First-principles data

Pb3Si4Ge7 (space group R3m) | PET-MAD-S 1.6 (machine-learned potential) (remark: without LO-TO splitting) | top zone-centre optical mode: 387 cm⁻¹
Y2Ga2AlN5 (yttrium gallium aluminum nitride) (space group R-3m) | DFT-PBEsol (remark: without LO-TO splitting) | top zone-centre optical mode: 655 cm⁻¹
VAlO3 (vanadium aluminum oxide) (space group R-3) | DFT-r2SCAN (remark: without LO-TO splitting) | top zone-centre optical mode: 737 cm⁻¹
Tl3SbSe3 (space group R3m) | DFT-PBEsol (remark: without LO-TO splitting) | top zone-centre optical mode: 196 cm⁻¹
intermetallic Y2PdAl6 (space group P-3m1) | PET-MAD-S 1.6 (machine-learned potential) (remark: without LO-TO splitting) | top zone-centre optical mode: 324 cm⁻¹
Sn4Ge7Pb (space group P3m1) | DFT-r2SCAN (remark: without LO-TO splitting) | top zone-centre optical mode: 257 cm⁻¹
CdGaSbSe (space group R3m) | PET-OMat-S (machine-learned potential) (remark: without LO-TO splitting) | top zone-centre optical mode: 208 cm⁻¹
Nb3TiC2P2 (space group P3m1) | DFT-PBEsol (remark: without LO-TO splitting) | top zone-centre optical mode: 636 cm⁻¹